Simulation summary

When CHf₂Sb in P6₃/mmc is calculated with r2SCAN, the shear modulus of elasticity is 62.3 GPa, the Young's modulus (Y) is 165 GPa, the Poisson's ratio (μ) is 0.32, the density ρ is 11.8 g/cm³, the bulk modulus B is 153 GPa and the elastic anisotropy (universal index) is 2.0. When intermetallic Y₃Ni₂PdAl₃ in P6̄2m is calculated with r2SCAN, the shear modulus of elasticity is 32.4 GPa, the Young's modulus (Y) is 87.7 GPa, the Poisson's ratio (μ) is 0.35, the density ρ is 5.63 g/cm³, the bulk modulus B is 99.1 GPa and the elastic anisotropy (universal index) is 2.3. When intermetallic La₃Mg₃PdPt₂ in P6̄2m is calculated with r2SCAN, the shear modulus of elasticity is 24.4 GPa, the Young's modulus (Y) is 65.8 GPa, the Poisson's ratio (μ) is 0.35, the density ρ is 7.67 g/cm³, the bulk modulus B is 70.7 GPa and the elastic anisotropy (universal index) is 0.32. When Ca₂ILiO₆ in P2₁/c is calculated with r2SCAN, the shear modulus of elasticity is 50.8 GPa, the Young's modulus (Y) is 129 GPa, the Poisson's ratio (μ) is 0.27, the density ρ is 4.39 g/cm³, the bulk modulus B is 91.4 GPa and the elastic anisotropy (universal index) is 0.56.